Crystal, Symmetry, System, Functional, Result
KNb8O14, P-3m1, (0001) surface, the study of adsorption in HSE06 (starting from r2SCAN's structures), E_ads of CO (HSE06) -1.52 eV
lithium iridate(001) surface, P-1, -, the study of adsorption in HSE06 (starting from r2SCAN's structures), E_ads of CO (HSE06) -1.10 eV
Li8P2Se(013) surface, Immm, -, the study of adsorption in HSE06 (starting from r2SCAN's structures), E_ads of CO (HSE06) -0.22 eV
PdSiSe3, C2/m, (20-1) surface, the study of adsorption in HSE06 (starting from r2SCAN+rVV10's structures), E_ads of CO (HSE06) 0.02 eV
BeGa2Se4(010) surface, Pmn2_1, -, the study of adsorption in HSE06 (starting from r2SCAN+rVV10's structures), E_ads of CO (HSE06) -0.49 eV
ordered GeSe0.75S0.25(001) surface, P-1, -, the study of adsorption in HSE06 (starting from r2SCAN+rVV10's structures), E_ads of CO (HSE06) 0.00 eV
BiCuCl4(101) surface, I4_1/a, slab: large, the study of adsorption in HSE06 (starting from r2SCAN's structures), E_ads of CO (HSE06) -0.62 eV
RhSiTe(100) surface, P2_1/c, slab: large, the study of adsorption in HSE06 (starting from r2SCAN+rVV10's structures), E_ads of CO (HSE06) -1.27 eV
Ba4Pd2HfO8(001) surface, Immm, slab: large, the study of adsorption in HSE06 (starting from r2SCAN's structures), E_ads of CO (HSE06) -0.64 eV
TmMoO4Br(001) surface, C2/m, -, the study of adsorption in HSE06 (starting from r2SCAN's structures), E_ads of CO (HSE06) -0.35 eV; E_ads of H2O (HSE06) -0.84 eV; E_ads(CO) − E_ads(H2O) (HSE06) 0.49 eV
CuIn3P2S2, P-4m2, (001) surface, the study of adsorption in HSE06 (starting from r2SCAN's structures), E_ads of CO (HSE06) -0.32 eV
AgBe2AlTe4(110) surface, I-4, slab: large, the study of adsorption in HSE06 (starting from r2SCAN+rVV10's structures), E_ads of CO (HSE06) -0.79 eV
YBi2CuO4Br2(001) surface, I-4m2, slab: large, the study of adsorption in HSE06 (starting from r2SCAN's structures), E_ads of CO (HSE06) -0.84 eV
BiCuBr4(110) surface, P4_122, slab: large, the study of adsorption in HSE06 (starting from r2SCAN's structures), E_ads of CO (HSE06) -0.54 eV
Ba3Sr2Sn4O13(100) surface, Cmcm, -, the study of adsorption in HSE06 (starting from r2SCAN+rVV10's structures), E_ads of CO (HSE06) -0.45 eV
ottemannite tin sesquisulfide(001) surface, -, -, the study of adsorption in HSE06 (starting from r2SCAN+rVV10's structures), E_ads of CO (HSE06) 0.01 eV